Task: estimate the HSE06 hybrid DFT result for Hf1 Mo1 S2 Se1 Te1 in Imm2, orthorhombic (remark: doubtful: it includes the strain energy of another functional's geometry).
Answer: ΔEf -0.9 eV/atom

Q: What does HSE06 hybrid DFT give for Co3 Pd2 in P-6m2, hexagonal (remark: doubtful: it includes the strain energy of another functional's geometry)?
A: The ΔEf is -0.1 eV/atom.

Q: What does HSE06 hybrid DFT give for N3 Sc1 Y2 in P-3m1, trigonal?
A: The ΔEf is -1.9 eV/atom.

Task: estimate the DFT (PBEsol) result for WCoNi2Si5 in P3m1.
Answer: ΔEf -0.4 eV/atom

Q: What does DFT-LDA give for Al1 Pb2 Zr5 in I4/mcm, tetragonal (remark: doubtful: it includes the strain energy of another functional's geometry)?
A: The ΔEf is -0.4 eV/atom.

Task: estimate the DFT (PBEsol) result for Al2 Ni1 in C2/m, monoclinic.
Answer: ΔEf -0.3 eV/atom

Q: What does DFT-LDA give for Cd1 Hg2 Se3 in Cc, monoclinic (remark: doubtful: it includes the strain energy of another functional's geometry)?
A: The ΔEf is -0.3 eV/atom.

Task: estimate the DFT (PBEsol) result for Ag1 Al3 Ca3 Mg2 Tl6 in F222, orthorhombic.
Answer: ΔEf -0.1 eV/atom

Q: What does r2SCAN meta-GGA give for BaIrO3 in C2/c (remark: doubtful: it includes the strain energy of another functional's geometry)?
A: The ΔEf is -1.8 eV/atom.

Q: What does DFT-LDA give for Ge1 O2 in C2/m, monoclinic (remark: doubtful: it includes the strain energy of another functional's geometry)?
A: The ΔEf is -2.0 eV/atom.
In experiments on Ge1 O2 (hexagonal, P3121), the formation enthalpy is -551 kJ/mol (298 K).

Q: What does DFT (PBEsol) give for Al3 As6 B1 Ga2 in Cm, monoclinic?
A: The ΔEf is -0.2 eV/atom.

Task: estimate the MACE-MPA-0 (machine-learned potential) result for Ba2AlSiP in P21/m.
Answer: ΔEf -0.6 eV/atom